{"formula": "antipolar Pbca-Hf0.5Zr0.5O2 with 12.5% of the host cations replaced by titanium", "case": "epitaxially strained to the (111) plane of the polar phase at +2% biaxial strain, in its own lowest-energy orientation, single Hf14Zr14Ti4O64 SQS", "xc": "HSE06 on r2SCAN+rVV10 geometries", "remark": "not checked against measurements", "calculated band gap (counting any defect levels) [eV]": 4.5}
{"formula": "the third transition state in the aqueous cleavage of the Si-H bond of SiH3-H by OH⁻ with N(CH3)4⁺", "case": "3 further explicit waters, etchant at 1 mol/L, its parts already together, associative path; at this point: H transfer", "xc": "ωB97M-V/SMD//B3LYP-D4", "intrinsic atomic orbital charge on the central Si [e]": 1.01, "intrinsic atomic orbital charge on the leaving H [e]": -0.45}
{"formula": "low-density amorphous structure of InGaZnO4 at 5.24 grams per cubic centimetre", "case": "O atom (neighbours Ga at 1.79 Å (which has 3 O), Zn at 2.03 Å (4 O), In at 2.14 Å (3 O); 2.65 Å from the defect) at an O vacancy holding one H (charge 0; as H on metal; the missing O was bonded to 2 Ga and 1 Zn; nearest metals Ga at 1.8 Å, Ga at 1.8 Å, In at 3.0 Å, Zn at 3.1 Å and Zn at 4.0 Å)", "xc": "HSE06 on r2SCAN geometries", "remark": "a learned potential made the glass; this form is never the stable one in HSE06", "net s spin on the atom (in its PAW sphere) [electrons]": 0.006, "net p spin on the atom (in its PAW sphere) [electrons]": 0.052}
{"formula": "gaseous ClCN", "case": "name: cyanogen chloride", "xc": "G0W0@ωB97X-D3(BJ)//ωB97X-D3(BJ)", "binding energy of occupied level 1 (counted from the highest, with levels of like energy grouped) [eV]": 12.5, "binding energy of occupied level 2 (counted from the highest, with levels of like energy grouped) [eV]": 14.1, "binding energy of occupied level 3 (counted from the highest, with levels of like energy grouped) [eV]": 15.5, "binding energy of occupied level 4 (counted from the highest, with levels of like energy grouped) [eV]": 19.3}
{"formula": "initially clean GaAs(110) after adsorption of 8.9 F atoms per nm²", "case": "removal of one surface atom as AsF3(g), 1.35 nm^2 surface supercell", "xc": "RPBE//r2SCAN+rVV10", "remark": "not checked against measurements; a rebuilt layer, which a real surface needn't reach; an upper bound", "removal energy (at the easiest site found, with any ligands taken from the surface) [eV]": 2.21}
{"formula": "the reaction Ir(EtCp)(cod)* → Ir(EtCp)* + cod* on Ir(111) precovered with 3.7 CO per nm²", "case": "1.61 nm² cell, cod: 1,5-cyclooctadiene", "xc": "harmonic transition-state theory on RPBE//rev-vdW-DF2", "remark": "the barrier may be too high, as the path starts above the reactants' lowest state; a lower path, on which other bonds change too, may exist; DFT didn't follow the whole path; may be too fast, as any rise to the separated fragments isn't counted", "log10 of the reaction probability per collision from the gas (300 °C, if the layer doesn't block it)": -34.0}
{"formula": "w-AlN", "case": "vacancy–Zn complex (Vac_Al–Zn_Al), charge 0, spin 1, about Cs symmetry, nucleus: Al with 4 N at 1.84 to 1.89 Å, 1.89 Å from the atom with the most spin, mean of 2 alike", "xc": "HSE06", "remark": "the ground state is unsure; may be spin-contaminated; the isotropic part lacks core polarization", "principal ²⁷Al hyperfine value (smallest in size) [MHz]": -13.0, "principal ²⁷Al hyperfine value (middle in size) [MHz]": -14.5, "principal ²⁷Al hyperfine value (largest in size) [MHz]": -15.2}
{"formula": "bixbyite In2O3", "sg": "Ia-3", "case": "Mg–Mg complex (Mg_In–Mg_In), charge -1, spin 1/2, on the In site with 6 O at a mean 2.18 Å and the In site with 6 O at a mean 2.19 Å, about C1 symmetry, nucleus: In with 5 O at 2.11 to 2.20 Å, 2.56 Å from the atom with the most spin", "xc": "DD-PBE0 on HSE06 geometries", "remark": "this charge is never the stable one; the isotropic part lacks core polarization", "isotropic ¹¹⁵In hyperfine coupling a [MHz]": -219, "axial ¹¹⁵In hyperfine coupling b (A∥ = a + 2b) [MHz]": 1.83}
{"formula": "4H-SiC", "sg": "P6_3mc", "case": "Cl–As complex (Cl_C–As_Si), 4H polytype, charge -1, spin 1/2, on the hexagonal site of C and the hexagonal site of Si, about C1 symmetry, nucleus: Si with 3 C at 1.83 to 1.84 Å and 1 Cl at 2.40 Å, with the most spin", "xc": "HSE06", "remark": "the isotropic part lacks core polarization", "isotropic ²⁹Si hyperfine coupling a [MHz]": -87.1, "axial ²⁹Si hyperfine coupling b (A∥ = a + 2b) [MHz]": -39.1}
{"formula": "Ti3SiC2", "sg": "P6_3/mmc", "case": "Ca diffusing by the vacancy mechanism, on the Si sublattice, in a pair with one Si vacancy", "xc": "r²SCAN", "Bader charge of Ca (at the transition state) [e]": 0.92, "magnetic moment of Ca (at the transition state) [μB]": 0.06, "relaxation volume (at the transition state) [Å³]": 13.0, "shortest Ca-Ti distance (at the transition state) [Å]": 2.81, "shortest Ca-Si distance (at the transition state) [Å]": 2.97, "shortest Ca-C distance (at the transition state) [Å]": 3.59}
{"formula": "Si3N4 on the polar faces of GaN", "case": "N atom (bonded to 3 Si at 1.71 to 1.76 Å; 3.6 Å from the defect's centre; 5.3 Å into the amorphous Si3N4 from the interface at the N face (000-1) of GaN) at an N vacancy (charge -1; 3.7 Å into the amorphous Si3N4 from the interface at the Ga face (0001) of GaN) in a stack", "xc": "r2SCAN ΔSCF on HSE06 geometries", "remark": "atoms' shifts narrowly missed their lab check; one small model of the interface; includes a wider rearrangement of the stack; atoms move off their sites; a lower structure may be missing", "core-level N 1s binding-energy shift (relative to the same atom without the defect) [eV]": -0.44}
{"formula": "bare Cu2O (111) substrate", "case": "surface O atom (bonded to 3 Cu, and to Zn of the adsorbate; 0.3 Å below the adsorbate-free surface's top heavy atom) beside reacted ZnEt2 (split into C2H5Zn (on Cu and O) and C2H5O (with O from the slab, with no bond to the surface)), θ = 0.81 nm⁻²", "xc": "HSE06 ΔSCF on r2SCAN+rVV10 geometries", "remark": "its lab check passed, but had no case like this; another termination may be more stable; the surface is metastable, as it has a lower form; includes a rearrangement of the slab; other products may be lower", "core-level O 1s binding energy (from the vacuum level of the adsorbate-free surface, calibrated to one measured line) [eV]": 535.50, "core-level O 1s binding-energy shift (relative to the substrate's own line) [eV]": -0.17}